Calculated properties

1. ordered SrSe0.25Te0.75 in Cmmm, uniaxial [100] strain of +1.2%: GLLB-SC computed lowest direct band-gap energy E_dir 3.497 eV
2. ordered PbI1.5Br0.5 in P-3m1: DFT-r2SCAN computed lowest direct band-gap energy E_dir 2.148 eV